{"formula": "[Ru(HO₂)₂(OH)(H₂O)₃](aq)", "case": "octahedral, doublet, ligand bound by 2 O, protonated at O ×2; ligand, in any protonation state: peroxide", "xc": "ωB97M-V/SMD//B3LYP-D4 with no outer waters", "Wiberg bond order from Ru to the ligand's O": 0.55, "Wiberg bond order from Ru to hydroxide": 0.64, "lowest Wiberg bond order from Ru to water": 0.23, "highest Wiberg bond order from Ru to water": 0.30}